DFT results

compound	symmetry	system	theory	remark	surface energy σ [J m⁻²]
(101)-oriented tetragonal LaYPd6 surface	#123	-	DFT (r2SCAN)	-	1.49
(20-23)-oriented hexagonal RuTa4N3 surface	#187	-	DFT (r2SCAN)	-	2.85
Al2CTe	I-42d	(110) surface	DFT (r2SCAN)	-	1.15
(101)-oriented tetragonal LiAgF4 surface	#140	-	DFT (r2SCAN)	perhaps lowered by a distortion	0.35
(103)-oriented orthorhombic Li2Ta5Ru3Ir3Al2Sn3 surface	#44	-	DFT (r2SCAN)	may be polar	2.22
LiLuF4	I41/a	(112) surface	DFT (r2SCAN)	-	0.65
RhIrP	P4/nmm	(110) surface	DFT (r2SCAN)	-	1.97
(111)-oriented monoclinic AgMg26Se26At surface	#8	-	DFT (r2SCAN)	-	0.51
(001)-oriented triclinic Ti2Sb3S4 surface	#2	-	r2SCAN+D3	-	0.22
(11-1)-oriented monoclinic SrLa2IrO6 surface	#14	-	DFT (r2SCAN)	-	1.05
(112)-oriented tetragonal PbHf7Zr8O32 surface	#121	-	DFT (r2SCAN)	-	1.47
(110)-oriented cubic NiPtAl2 surface	#225	spin-paired calculation	r2SCAN+rVV10	-	1.66
Mg3ZnSe4	P-43m	(331) surface	DFT (r2SCAN)	-	0.66
CdSnN2	Pna21	(100) surface	DFT (r2SCAN)	-	1.43
(11-24)-oriented hexagonal W5N6 surface	#193	-	r2SCAN+rVV10	-	3.15
(11-20)-oriented rhombohedral Na6O(CO3)2 surface	#148	-	DFT (r2SCAN)	-	0.32